Simulation summary

Compound	Theory	Remark	Total energy with respect to the C2/c structure [meV/atom]
magnesium metagermanate ilmenite	DFT (r2SCAN)	doubtful: it includes the strain energy of another functional's geometry	-19.67